Calculated properties

orthorhombic InAlPSb (Pmm2, orthorhombic), under uniaxial strain of -2% in the [001] direction | PBEsol | energy relative to the unstrained cell 1.758 meV/atom | uniaxial stress, positive in tension -1.014 GPa